Relaxed structures from a DFT study of the gas-phase protolysis MoHCp(CO)3 + HI → MoHI(CO)3 + CpH

They can include metastable forms and fragments. Learned potentials proposed many of the starting structures.

A free molecule (3 C, 1 H, 1 I, 1 Mo and 3 O atoms, singlet), relaxed in ωB97X-D3(BJ):
9
pbc="F F F"
Mo -0.45 0.169 -0.667
C -1.2 0.088 1.139
O -1.664 0.035 2.185
C 1.315 0.949 -0.34
O 2.352 1.408 -0.175
C 0.489 -1.393 0.022
O 1.039 -2.314 0.423
H -0.323 1.52 0.338
I -1.558 -0.46 -2.926

The products' complex (8 C, 7 H, 1 I, 1 Mo and 3 O atoms, singlet), relaxed in ωB97X-D3(BJ):
20
pbc="F F F"
Mo -0.011 -0.293 -0.754
C 0.13 -0.806 1.427
H 0.256 -1.838 1.754
C 1.154 0.15 1.168
H 2.213 -0.074 1.306
C 0.563 1.547 1.324
H 0.546 1.893 2.378
C -0.821 1.19 0.795
H -1.594 1.932 0.584
C -1.127 -0.144 1.188
H -2.115 -0.588 1.305
C 1.786 -1.162 -1.275
O 2.788 -1.61 -1.558
C -1.496 0.568 -1.897
O -2.299 1.07 -2.521
C -0.939 -2.056 -0.757
O -1.467 -3.07 -0.79
H 0.01 -0.841 -2.38
I 1.347 1.831 -2.014
H 1.075 2.3 0.715
